crystal; symmetry; case; method; remark; result
BaSrAl4S8; C222, #21; +1% (100) biaxial strain; HSE06; -; "computed direct band gap 4.918 eV; ΔE vs. the undeformed cell 0.945 meV/atom; half-trace of the in-plane stress tensor (compression negative) 0.663 GPa"
LuFeNO; P4/mmm, #123; spiral magnetic structure, 90° turn angle; PBEsol; -; "mean density of states in a window of roughly ±0.4 eV centred on EF 0.598 states/eV per atom; largest local spin magnetic moment μ_spin 3.172 μB; energy relative to the FM-initialized state -12.25 meV per Fe atom"
Mg4Li3Ge; R-3m; -; PET-MAD-S 1.6 (machine-learned potential); -; average volume per atom 19.1 Å^3/atom
Lu3GaO; Pm-3m, #221; -; MACE-MPA-0 (machine-learned potential); -; formation energy -1.45 eV per atom
WCrSe6; P4/nmm, #129; -; PBEsol; -; magnetization M 0.09 μB/atom
SnPt2S2Se4; P3m1, #156; -; r2SCAN+D3(BJ); -; "lattice parameter a 3.700 angstrom; c-axis length 16.57 angstrom; mass density 7.515 g cm⁻³; avg. NN distance rNN 2.526 angstrom; shortest S nearest-neighbour distance 2.433 angstrom; distance from sulfur to the furthest atom in its first coordination sphere 2.590 angstrom"
Mo2Cu3; P4/nmm; -; LDA; -; formation energy 0.17 eV per atom
Pr2O2Te; P-3m1, #164; -; MACE-MPA-0 (machine-learned potential); -; compression modulus 77 GPa
Cd3Dy; Fm-3m, #225; -; LDA; "not the ground state; doubtful: the run may have ended in a false, metastable or unconverged electronic or spin state"; "mean density of states in a window of roughly ±0.2 eV centred on EF 4.286 states/eV per atom; Fermi velocity averaged over the Fermi surface 0.668 10⁵ m/s; spin polarization around the Fermi energy -94.67 %"
EuOBr; R-3m, #166; -; PBEsol; -; formation energy -2.59 eV per atom
AgSnTlS3; Cmcm, #63; +0.8% (001) biaxial strain; PBEsol; doubtful; extinction coefficient at 589 nm 1.608
Nb3CrAl2B2; P3m1, #156; -; PBEsol; -; average volume per atom 14.1 Å^3/atom
TiSn2TaSe3S5; Pm, #6; -; rev-vdW-DF2; -; average volume per atom 23.0 Å^3/atom
Li2SnGeS4; Cm, #8; -0.5% (100) biaxial strain; HSE06; doubtful; reciprocal of the direction-averaged inverse hole effective mass 0.638 m₀
BiMnF6; R-3, #148; -; r2SCAN; -; "mass density 5.145 g cm⁻³; avg. NN distance rNN 1.974 angstrom; lattice parameter a 5.350 angstrom; c-axis length 14.76 angstrom; average distance from the Mn site to its 6 nearest neighbors 1.933 angstrom"
AlS2; P-1, #2; -; BEEF-vdW; -; computed direct band gap 1.587 eV